[HSE06 ΔSCF on r2SCAN geometries] HfZrO4 in Pc, vacancy of O, polar orthorhombic phase, Hf and Zr in alternate (001) planes, charge 0, on the O site with 2 Hf at 2.12 to 2.24 Å and 2 Zr at 2.15 to 2.26 Å, atom: Hf with 6 O at 2.05 to 2.22 Å, 2.1 Å from the defect (remark: such values missed their lab check, which had only other elements; the frozen core may make Hf's shifts 10 to 20% too large): core-level Hf 4f binding-energy shift (relative to the perfect crystal) = -0.51 eV
[r2SCAN+rVV10] Ir(111) bearing 8.8 terrace F per nm², etch step *IrF3 + *F → IrF4(g) (the Ir is an adatom, and takes F from the terrace), 1.02 nm² cell (remark: not checked against measurements; the open-shell product is less sure): reaction energy (to the separated products) = 3.20 eV, desorption energy of the gaseous product = 2.66 eV, desorption energy of the gaseous product (from its lowest adsorbed form found) = 2.72 eV
[PBEsol ΔSCF on r2SCAN+rVV10 geometries] (111) surface of TiN with a full oxygen overlayer where the next nitrogen layer would lie and hydrogen on every third oxygen atom, O atom (in HO2; bonded to H and O, and to Ti of the surface) of reacted O2 (turned into HO2 (with H from the slab, on Ti)), coverage 1.08 per nm² (remark: not checked against measurements; an idealized termination; other products may be lower): core-level O 1s binding-energy shift (relative to O bonded to 2 H in gaseous H2O, after adding the adsorbate-free surface's work function) = -3.08 eV
[HSE06 (relaxed in HSE06)] F on O's site in amorphous In-Zn oxide (In:Zn = 1:3), at an O site originally bonded to Zn at 1.96 Å, Zn at 1.96 Å, Zn at 2.00 Å, Zn at 2.05 Å (remark: a learned potential made the glass; not checked against measurements; one site in one model): reaction energy of filling the O vacancy (negative if favourable) (from ½F2, charge 0 when empty and +1 when filled, Fermi level at the conduction band minimum) = -4.84 eV, reaction energy of filling the O vacancy (negative if favourable) (from ½F2, charge +2 when empty and +1 when filled, Fermi level at the conduction band minimum) = -4.90 eV